{"compound": "ordered W₀.₇₅Mo₀.₂₅S₁.₇₅Te₀.₂₅", "system": "2D sheet", "method": "DFT-PBE", "mean electron mass [electron masses]": 0.40}
{"compound": "GaP", "system": "-2% [110] uniaxial strain", "method": "DFT-r2SCAN", "mean electron mass [electron masses]": 0.31, "measured": "GaP (F-43m): electron mass = 0.25 m_e (n-type, cyclotron mass, B along [100], pulsed-field cyclotron resonance)"}
{"compound": "Ge₃N₄", "space_group": "I4̄3d, No. 220", "method": "DFT-r2SCAN", "mean electron mass [electron masses]": 0.22}
{"compound": "Pb2YNbO6", "space_group": "Fm-3m", "method": "SCAN", "mean electron mass [electron masses]": 0.29}
{"compound": "ordered MgSnS₁.₅Se₀.₅", "space_group": "Cm, No. 8", "method": "GLLB-SC", "mean electron mass [electron masses]": 0.38}
{"compound": "PbMg₂I₆", "space_group": "R3m, No. 160", "system": "-2.4% [0001] uniaxial strain", "method": "DFT (LDA)", "mean electron mass [electron masses]": 0.45}
{"compound": "PbZn₃Se₂Te₂", "space_group": "Cm, No. 8", "method": "GLLB-SC", "mean electron mass [electron masses]": 0.21}
{"compound": "ordered Sn₀.₅Ge₀.₅O₂", "space_group": "I4₁/a, No. 88", "method": "DFT-PBE", "mean electron mass [electron masses]": 0.17}